Calculated properties

DFT (PBEsol) gives Ru$_{3}$Re (P6$_{3}$/mmc, no. 194) a calculated band gap of 0.00 eV.
DFT (PBEsol) predicts that WZrN$_{2}$ (P$\bar{6}$m2, no. 187) (+3% uniaxial strain along [0001]) has an electronic density of states near the Fermi level (within about 0.2 eV) of 0.151 states/eV per atom, a mean magnitude of the group velocity on the Fermi surface of 3.132 10⁵ m/s, a strain energy per atom of 12.28 meV per atom and a tension-positive uniaxial stress of 12.27 GPa.